* Si substituting for Ni at the coincidence interface of Si-terminated NiSi2(111) with Ti-terminated TiN(111), one antisite atom per 0.88 nm², 7:12 coincidence of surface cells, 10.9° rotation, TiN strained by -2.8% and -2.8%: RPBE (remark: the same calculation in r2SCAN missed its lab check; an idealized interface, with no sites tried inside the TiN; the conductor would break within itself first) Rice–Wang change in the work of separation per antisite atom on the TiN fracture surface (negative if embrittling) 0.00 eV
* Ti substituting for Si at the metastable form of the coincidence interface of C54 TiSi2(001) with N-terminated wurtzite AlN(000-1), 1 antisite per 0.79 nm², 4:9 surface-cell coincidence, twist 0.1°, AlN strain 2.5% and 1.9%, axes set so that a < b < c: r2SCAN meta-GGA (remark: this method missed its lab check; an idealized interface, with no sites tried inside the AlN; the clean interface may be only metastable; the fracture surfaces are metastable; the conductor would break within itself first; includes a transfer of charge that parted faces wouldn't have) Rice–Wang change in the work of separation per antisite atom on the AlN fracture surface (negative if embrittling) -3.46 eV, change in the work of separation per unit area, antisite atom on the AlN fracture surface -0.70 J m⁻²
* rhodium substituted for aluminum at the coincidence interface of RhAl(110) and oxygen-terminated alpha-quartz SiO2(0001), one antisite atom per 1.25 nm², 10:6 coincidence of surface cells, 0° rotation, SiO2 strained by 0.9% and -1.1%: r2SCAN meta-GGA (remark: this method missed its lab check; an idealized interface, with no sites tried inside the SiO2; the partner has distorted; the conductor would break within itself first; the fracture surfaces are metastable; the bare oxygen-rich face may have a lower form) Rice–Wang change in the work of separation per antisite atom on the RhAl fracture surface (negative if embrittling) -1.93 eV, change in the work of separation per unit area, antisite atom on the RhAl fracture surface -0.25 J m⁻²
* Si substituting for Ni at the coincidence interface of Pnma NiSi(010) with Ta-terminated WC-type TaN(0001), one antisite atom per 1.42 nm², 5:19 coincidence of surface cells, 7.4° rotation, TaN strained by 3.5% and -3%: RPBE (remark: the same calculation in r2SCAN missed its lab check; an idealized interface, with no sites tried inside the TaN; a lower, rearranged form on a fracture surface isn't counted; the conductor would break within itself first) Rice–Wang change in the work of separation per antisite atom on the TaN fracture surface (negative if embrittling) -0.11 eV
* Co substituting for Si at the coincidence interface of B20 CoSi(001) with bcc Ta(110), 1 antisite/1.15 nm², supercell matching 6:15 surface cells, rotation θ = 1°, ε(Ta) = 2.7%, -3.2%: DFT (PBEsol) (remark: the same calculation in r2SCAN missed its lab check; an idealized interface, with no sites tried inside the Ta; a lower structure may exist; the interface was relaxed in a higher electronic state; the conductor would break within itself first) Rice–Wang change in the work of separation per antisite atom on the CoSi fracture surface (negative if embrittling) 0.87 eV
* Cu_Al at the (112)[1-10] symmetric tilt grain boundary in θ-CuAl2, antisite areal density 1/0.83 nm⁻²: DFT (PBEsol) (remark: not checked against measurements; the fracture surfaces are metastable) Rice-Wang change in reversible work of separation per antisite atom (negative if embrittling), with no redistribution of the antisite atom after cleavage 0.41 eV
* Si substituting for Ni at the metastable form of the coincidence interface of Si-terminated NiSi2(111) with O-terminated α-quartz SiO2(0001), one antisite atom per 0.88 nm², 7:4 coincidence of surface cells, 19.1° rotation, SiO2 strained by 2.4% and 2.4%: DFT (PBEsol) (remark: the same calculation in r2SCAN missed its lab check; an idealized interface, with no sites tried inside the SiO2; the partner has distorted; the clean interface may be only metastable; the fracture surfaces are metastable; the conductor would break within itself first; the bare oxygen-rich face may have a lower form) Rice–Wang change in the work of separation per antisite atom on the NiSi2 fracture surface (negative if embrittling) -0.88 eV
* Al substituting for Ni at the coincidence interface of NiAl(110) with bcc Ta(110), 1 antisite/0.70 nm², supercell matching 2:3 surface cells, rotation θ = 0°, ε(Ta) = 0.1%, 0.1%: r2SCAN meta-GGA (remark: this method missed its lab check; an idealized interface, with no sites tried inside the Ta; the conductor would break within itself first) ΔW_sep per antisite (Rice–Wang, antisite on the Ta fracture surface, negative if embrittling) -0.17 eV, change in the work of separation per area (antisite atom on the Ta fracture surface) -0.04 J/m²
* Al substituting for Cu at the coincidence interface of Al-terminated θ-CuAl2(001) with Ti(0001), 1 antisite/1.08 nm², supercell matching 3:15 surface cells, rotation θ = 15°, ε(Ti) = 0.1%, -3.6%: RPBE (remark: the same calculation in r2SCAN missed its lab check; an idealized interface, with no sites tried inside the Ti; the partner has distorted; the interface was relaxed in a higher electronic state; the conductor would break within itself first) Rice–Wang change in the work of separation per antisite atom on the CuAl2 fracture surface (negative if embrittling) 0.46 eV
* substitutional Ru at the Al site of the Σ5 (210)[001] symmetric tilt grain boundary in CsCl-type RuAl, antisite areal density 1/1.19 nm⁻²: DFT (PBEsol) (remark: not checked against measurements) Rice-Wang change in cleavage energy per antisite atom, negative when the antisite atom embrittles, with the atom at its minimum-energy site on either fracture surface 0.81 eV
* Si substituting for Mo at the coincidence interface of tetragonal MoSi2(110) with Ru(0001), 1 antisite/1.24 nm², supercell matching 7:19 surface cells, rotation θ = 4.2°, ε(Ru) = 1.6%, 1.3%: DFT (PBEsol) (remark: the same calculation in r2SCAN missed its lab check; an idealized interface, with no sites tried inside the Ru; a lower structure may exist; a lower, rearranged form isn't counted; the conductor would break within itself first) ΔW_sep per antisite (Rice–Wang, antisite on the Ru fracture surface, negative if embrittling) -1.06 eV
* Ni substituting for Si at the Σ5 (210)[001] symmetric tilt grain boundary in fluorite NiSi2, one antisite atom per 1.30 nm²: DFT (PBEsol) (remark: not checked against measurements; the cut leaves faces that lie above the crystal's plain ones) Rice-Wang change in cleavage energy per antisite atom, negative when the antisite atom embrittles, with the atom at its minimum-energy site on either fracture surface 0.78 eV
* W substituting for Si at the coincidence interface of tetragonal WSi2(110) with N-terminated TiN(111), one antisite atom per 0.71 nm², matched at 4:9 surface cells, rotated by 0.2°, TiN strained by 1.2% and 0.4%: r2SCAN meta-GGA (remark: this method missed its lab check; an idealized interface, with no sites tried inside the TiN) Rice–Wang change in the work of separation per antisite atom on the TiN fracture surface (negative if embrittling) 1.09 eV, change in the work of separation per unit area, antisite atom on the TiN fracture surface 0.25 J m⁻²
* Si substituting for Co at the coincidence interface of B20 CoSi(001) with Ti-terminated TiN(111), one antisite atom per 1.15 nm², matched at 6:15 surface cells, rotated by 0°, TiN strained by 1.5% and -2.4%: DFT (PBEsol) (remark: the same calculation in r2SCAN missed its lab check; an idealized interface, with no sites tried inside the TiN; the interface was relaxed in a higher electronic state; the conductor would break within itself first) Rice–Wang change in the work of separation per antisite atom on the CoSi fracture surface (negative if embrittling) -0.60 eV
* Al substituting for Sc at the Σ5 (310)[001] symmetric tilt grain boundary in L12 Al3Sc, one antisite atom per 1.06 nm²: RPBE (remark: not checked against measurements) Rice-Wang change in cleavage energy per antisite atom, negative when the antisite atom embrittles, with the atom at its minimum-energy site on either fracture surface -0.52 eV
* Si substituting for Co at the coincidence interface of Si-terminated CoSi2(111) with Ta-terminated WC-type TaN(0001), one antisite atom per 0.86 nm², 7:12 coincidence of surface cells, 10.9° rotation, TaN strained by -2.2% and -2.2%: DFT (PBEsol) (remark: the same calculation in r2SCAN missed its lab check; an idealized interface, with no sites tried inside the TaN; the conductor would break within itself first) Rice–Wang change in the work of separation per antisite atom on the CoSi2 fracture surface (negative if embrittling) -0.82 eV
* Ni_Al substitutional defect at the Σ7 (321)[-111] symmetric tilt GB in NiAl (CsCl type), antisite areal density 1/0.92 nm⁻²: DFT (PBEsol) (remark: not checked against measurements) Rice-Wang change in cleavage energy per antisite atom, negative when the antisite atom embrittles, with the atom at its minimum-energy site on either fracture surface 0.56 eV
* WSi2 (C11b), (112)[1-10] symmetric tilt GB, W on Si site, antisite areal density 1/0.82 nm⁻²: RPBE (remark: not checked against measurements) Rice-Wang change in reversible work of separation per antisite atom (negative if embrittling), with no redistribution of the antisite atom after cleavage 0.17 eV
* Co substituting for Si at the coincidence interface of Si-terminated CoSi2(111) with two sheets of graphene, Γ_antisite = 1/(1.10 nm²), surface cells 3:7, twist θ = 10.9°, graphene strain ε = 0.1% and 0.1%: rev-vdW-DF2 (remark: the same calculation in r2SCAN missed its lab check; an idealized interface, with no sites tried inside the graphene) Rice–Wang change in the work of separation per antisite atom on the CoSi2 fracture surface (negative if embrittling) -0.05 eV
* Al substituting for Ir at the metastable form of the coincidence interface of IrAl(110) with O-terminated α-quartz SiO2(0001), one antisite atom per 1.27 nm², 10:6 coincidence of surface cells, 0° rotation, SiO2 strained by 1.4% and -0.6%: r2SCAN meta-GGA (remark: this method missed its lab check; an idealized interface, with no sites tried inside the SiO2; the partner has distorted; the clean interface may be only metastable; the host has moments that may be an artifact; the conductor would break within itself first; the fracture surfaces are metastable; the bare oxygen-rich face may have a lower form) Rice–Wang change in the work of separation per antisite atom on the IrAl fracture surface (negative if embrittling) 0.86 eV, change in the work of separation per unit area, antisite atom on the IrAl fracture surface 0.11 J m⁻²
* Co replacing Si at the Σ5 (310) symmetric tilt boundary about [001] in fluorite-structured CoSi2, antisite areal density 1/0.89 nm⁻²: DFT (PBEsol) (remark: not checked against measurements; the fracture surfaces are metastable) Rice-Wang change in cleavage energy per antisite atom, negative when the antisite atom embrittles, with the atom at its minimum-energy site on either fracture surface -0.89 eV
* Cu substituting for Al at the coincidence interface of Al-terminated θ-CuAl2(001) with TiN(001), one antisite atom per 0.72 nm², 1:4 coincidence of surface cells, 0° rotation, TiN strained by 0.3% and 0.3%: DFT (PBEsol) (remark: the same calculation in r2SCAN missed its lab check; an idealized interface, with no sites tried inside the TiN) Rice–Wang change in the work of separation per antisite atom on the CuAl2 fracture surface (negative if embrittling) 0.00 eV
* Sc replacing Al at the coincidence heterointerface of Al3Sc(111) and the N-terminated (0001) face of WC-prototype TaN, one antisite atom per 0.87 nm², 1:4 coincidence of surface cells, 0° rotation, TaN strained by -1.6% and -1.6%: RPBE (remark: the same calculation in r2SCAN missed its lab check; an idealized interface, with no sites tried inside the TaN; the conductor would break within itself first; the fracture surfaces are metastable) Rice–Wang change in the work of separation per antisite atom on the TaN fracture surface (negative if embrittling) -2.25 eV
* NiSi (MnP-type), (111) twin boundary, Ni on Si site, antisite areal density 1/1.14 nm⁻²: r2SCAN meta-GGA (remark: not checked against measurements; a lower, rearranged form isn't counted; the cut leaves faces that lie above the crystal's plain ones) Rice-Wang change in reversible work of separation per antisite atom (negative if embrittling), with no redistribution of the antisite atom after cleavage 0.46 eV, change in the work of separation per area (antisite atom left where the cleavage finds it) 0.06 J/m², free-surface segregation energy from a substitutional site in bulk NiSi (negative if bound) (antisite atom left where the cleavage finds it) -0.49 eV
* Sc substituting for Al at the coincidence interface of Al3Sc(111) with two sheets of graphene, Γ_antisite = 1/(0.87 nm²), surface cells 3:16, twist θ = 30°, graphene strain ε = 1.8% and 1.8%: r²SCAN+rVV10 (remark: the same calculation in r2SCAN missed its lab check; an idealized interface, with no sites tried inside the graphene) Rice–Wang change in the work of separation per antisite atom on the Al3Sc fracture surface (negative if embrittling) 0.57 eV, change in the work of separation per unit area, antisite atom on the Al3Sc fracture surface 0.11 J m⁻²
* Mo substituting for Si at the coincidence interface of tetragonal MoSi2(110) with Ti-terminated TiN(111), one antisite atom per 0.71 nm², matched at 4:9 surface cells, rotated by 0.1°, TiN strained by 0.9% and 0.6%: RPBE (remark: the same calculation in r2SCAN missed its lab check; an idealized interface, with no sites tried inside the TiN; the conductor would break within itself first) Rice–Wang change in the work of separation per antisite atom on the MoSi2 fracture surface (negative if embrittling) -0.75 eV
* Sc substituting for Al at the coincidence interface of Al3Sc(111) with N-terminated TiN(111), one antisite atom per 0.87 nm², 1:4 coincidence of surface cells, 0° rotation, TiN strained by -3.4% and -3.4%: DFT (PBEsol) (remark: the same calculation in r2SCAN missed its lab check; an idealized interface, with no sites tried inside the TiN; the conductor would break within itself first) Rice–Wang change in the work of separation per antisite atom on the Al3Sc fracture surface (negative if embrittling) 1.17 eV
* Si substituting for Ni at the coincidence interface of Si-terminated NiSi2(111) with Ta-terminated WC-type TaN(0001), one antisite atom per 0.88 nm², 7:12 coincidence of surface cells, 10.9° rotation, TaN strained by -1% and -1%: RPBE (remark: the same calculation in r2SCAN missed its lab check; an idealized interface, with no sites tried inside the TaN; the conductor would break within itself first) Rice–Wang change in the work of separation per antisite atom on the NiSi2 fracture surface (negative if embrittling) 0.27 eV
* Al substituting for Ru at the metastable form of the coincidence interface of RuAl(110) with O-terminated α-quartz SiO2(0001), one antisite atom per 1.26 nm², matched at 10:6 surface cells, rotated by 0°, SiO2 strained by 1.1% and -1%: RPBE (remark: the same calculation in r2SCAN missed its lab check; an idealized interface, with no sites tried inside the SiO2; the partner has distorted; the clean interface may be only metastable; the host has moments that may be an artifact; the interface was relaxed in a higher electronic state; the conductor would break within itself first; the fracture surfaces are metastable; the bare oxygen-rich face may have a lower form) Rice–Wang change in the work of separation per antisite atom on the RuAl fracture surface (negative if embrittling) 0.77 eV
* Si substituting for Mo at the coincidence interface of tetragonal MoSi2(110) with Ti(0001), 1 antisite/0.71 nm², supercell matching 4:9 surface cells, rotation θ = 0.1°, ε(Ti) = 2.8%, 2.5%: r2SCAN meta-GGA (remark: this method missed its lab check; an idealized interface, with no sites tried inside the Ti; a lower, rearranged form isn't counted; the conductor would break within itself first) Rice–Wang change in the work of separation per antisite atom on the MoSi2 fracture surface (negative if embrittling) 0.30 eV, change in the work of separation per unit area, antisite atom on the MoSi2 fracture surface 0.07 J m⁻²
* Ti on the Si site at the (131) twin boundary in C54 TiSi2, one antisite atom per 0.73 nm², with a the shortest axis and c the longest: DFT (PBEsol) (remark: not checked against measurements) Rice-Wang change in reversible work of separation per antisite atom (negative if embrittling), with no redistribution of the antisite atom after cleavage 0.11 eV
* Al-site Ni at the commensurate NiAl(110)/3C-SiC(111) heterointerface, Si-terminated on the SiC side, one antisite atom per 1.16 nm², 10:14 coincidence of surface cells, 10.9° rotation, SiC strained by 1.4% and -0.6%: DFT (PBEsol) (remark: the same calculation in r2SCAN missed its lab check; an idealized interface, with no sites tried inside the SiC) Rice–Wang change in the work of separation per antisite atom on the NiAl fracture surface (negative if embrittling) 0.35 eV